Q: What does r²SCAN give for a V$_\text{Zn}^{0}$ center (site 1 of 2) in Zr$_{4}$Zn$_{3}$Al (space group P4/mmm) (pure-element reservoirs, 32-atom supercell)?
A: The defect formation enthalpy ΔH$_{f}$ is 1.99 eV.

Task: estimate the HSE06 result for a W$_\text{As}^{0}$ center (8-fold site) in WAs$_{2}$ (space group C2/m) (36-atom host supercell, As-rich regime) (remark: doubtful: it includes the strain energy of another functional's geometry).
Answer: defect formation enthalpy ΔH$_{f}$ 2.89 eV

Task: estimate the HSE06 result for a Ba$_\text{i}^{0}$ center in Ba$_{2}$TiNbO$_{6}$ (space group Fm-3m) (pure-element reservoirs, 30-atom supercell) (remark: doubtful: it includes the strain energy of another functional's geometry).
Answer: defect formation enthalpy ΔH$_{f}$ 10.90 eV

Task: estimate the PBEsol result for a V$_\text{Zn}^{0}$ center in SrMg$_{5}$Zn$_{2}$ (space group Immm) (pure-element reservoirs, 24-atom supercell).
Answer: defect formation enthalpy ΔH$_{f}$ 0.82 eV

Task: estimate the r²SCAN result for a neutral Na vacancy in NaInP (space group C2/m) (36-atom cell, from the pure elements).
Answer: defect formation enthalpy ΔH$_{f}$ 1.53 eV

Task: estimate the MS-B86bl result for a H$_\text{i}^{0}$ center in Mg$_{2}$ScPd$_{3}$ (space group P4/mmm) (pure-element reservoirs, 24-atom supercell) (remark: doubtful: it includes the strain energy of another functional's geometry).
Answer: defect formation enthalpy ΔH$_{f}$ 0.02 eV

Q: What does MACE-MPA-0 (machine-learned potential) give for a V$_\text{Zn}^{0}$ center (next to 2 Se and 2 Te) in HgZnSeTe (space group P1) (pure-element reservoirs, 32-atom supercell)?
A: The defect formation enthalpy ΔH$_{f}$ is 1.41 eV.

Task: estimate the LDA result for a V$_\text{Ga}^{0}$ center in CaGa$_{2}$O$_{4}$ (space group Fd-3m) (pure-element reservoirs, 28-atom supercell) (remark: doubtful: it includes the strain energy of another functional's geometry).
Answer: defect formation enthalpy ΔH$_{f}$ 9.61 eV